DFT results

According to r2SCAN+rVV10 on rescaled r2SCAN geometries, iodine trapped by the nitrogen vacancy in Ti2N (P42/mnm, No. 136) (I coordinated by 8 Ti and 3 N, host Ti displaced from the lattice sites) (remark: not checked against measurements; the lowest interstitial has a host atom off its site, which may take a high barrier to reach; in the undisturbed crystal it would dissolve less, bind to vacancies more strongly and perhaps move faster; the small cell strains the interstitial, raising its energy) has a binding energy Eb between the vacancy and the I interstitial (zero-point vibrations omitted, positive if binding is favourable) of 1.21 eV and an I–vacancy binding energy (relative to interstitial I, positive for attraction, with r2SCAN ZPE correction) of 1.21 eV.